| Compound | Symmetry | Case | Functional | Δμ_tot of the cell upon incorporation of a single Fe atom [μB] |
|---|---|---|---|---|
| tetragonal ordered Hg0.4Cd0.4Zn0.2Te | I-4m2 | interstitial Fe (Fe_i) | r2SCAN+rVV10 | 3.88 |